First-principles data

Within DFT-PBEsol, Ta4TiV3Fe4 intermetallic in #10 is found to have a bulk modulus of 237 GPa. Mn3Ga intermetallic in #25 was studied in MACE-MPA-0 (machine-learned potential), where its bulk modulus equals 85 GPa.